Ge5 S1 Se2 Te2 (Cm, No. 8); PET-OMat-S (machine-learned potential); B0 31 GPa
(110) pyrite-type ZnSe2 surface (Pa-3, No. 205), 4.4 Å thick film; GGA-PBEsol; calculated minimum direct band gap 1.183 eV